compound; system; method; remark; Ar vibrational frequency (frozen host, lowest of three modes) [cm⁻¹]; middle of the three Ar normal-mode frequencies in a rigid host [cm⁻¹]; frequency of the highest of three localized Ar vibrations with the host held fixed [cm⁻¹]
an extra Ar atom in amorphous WN; in one cell, at the highest saddle of the easiest endless path, with nearby atoms W 2.22, N 2.35, N 2.41, W 2.47, N 2.54 Å away; r2SCAN; "a learned potential made the glass; no mode is imaginary here, as the unstable one also moves the host"; 187; 281; 477
additional Ar atom in a-WSi2; in one cell, at the most stable site, with nearby atoms W 2.51, Si 2.82, Si 2.87 Å away; r2SCAN; "a most stable site has a host atom moved to another place, and a lower one may have been missed; a learned potential made the glass"; 192; 212; 262